Calculated properties

Task: estimate the r2SCAN result for hexagonal YSc5Ga3 (No. 193).
Answer: spin wave stiffness 309 meV Å² and exchange stiffness 1.7 pJ/m

Task: estimate the r2SCAN result for BaFe(PO4)2 (C2/m).
Answer: spin wave stiffness 70 meV Å² and exchange stiffness 0.70 pJ/m

Q: What does r2SCAN give for cubic Ba2SrSbO6 (No. 225)?
A: The spin wave stiffness is 628 meV Å² and the exchange stiffness is 1.5 pJ/m.

Task: estimate the r2SCAN result for monoclinic Ni2FeSe4 (No. 12).
Answer: spin wave stiffness 1090 meV Å² and exchange stiffness 6.1 pJ/m

Task: estimate the r2SCAN result for TiVMoPt (F-43m).
Answer: spin wave stiffness 1000 meV Å² and exchange stiffness 6.8 pJ/m

Q: What does r2SCAN give for tetragonal CsAg2CeF8 (No. 97)?
A: The spin wave stiffness is 132 meV Å² and the exchange stiffness is 0.25 pJ/m.

Q: What does r2SCAN give for rhombohedral La6AsO12 (No. 148)?
A: The spin wave stiffness is 507 meV Å² and the exchange stiffness is 0.67 pJ/m.

Q: What does r2SCAN give for perovskite LaNiO3 (No. 167)?
A: The spin wave stiffness is 399 meV Å² and the exchange stiffness is 2.8 pJ/m.

Q: What does r2SCAN give for SnTaV2O8 (Cmmm)?
A: The spin wave stiffness is 126 meV Å² and the exchange stiffness is 1.1 pJ/m.

Task: estimate the r2SCAN result for tetragonal BaPd2F11 (No. 140).
Answer: spin wave stiffness 176 meV Å² and exchange stiffness 0.30 pJ/m

Q: What does r2SCAN give for tetragonal Ti5WPd4 (No. 123)?
A: The spin wave stiffness is 588 meV Å² and the exchange stiffness is 2.1 pJ/m.

Q: What does r2SCAN give for Ag2Mg2F7 (Fd-3m)?
A: The spin wave stiffness is 434 meV Å² and the exchange stiffness is 1.3 pJ/m.

Task: estimate the r2SCAN result for monoclinic MgNiIr2 (No. 12).
Answer: spin wave stiffness 539 meV Å² and exchange stiffness 4.2 pJ/m

Task: estimate the r2SCAN result for trigonal CaPt2O6 (No. 162).
Answer: spin wave stiffness 310 meV Å² and exchange stiffness 2.1 pJ/m

Q: What does r2SCAN give for trigonal Ba3InSn2O9 (No. 164)?
A: The spin wave stiffness is 737 meV Å² and the exchange stiffness is 1.3 pJ/m.

Q: What does r2SCAN give for V4Mn3Fe (Pmmm) (remark: may be wrong, to judge by measurements)?
A: The spin wave stiffness is 12700 meV Å² and the exchange stiffness is 69 pJ/m.